DFT results

Within HSE06, CsPSO2 in Immm, #71 (remark: doubtful: the cell and its end members may not have kept one structure) is found to have an enthalpy of mixing ΔH_mix from the Immm end members CsPS3 and CsPO3 of 85.45 meV/atom.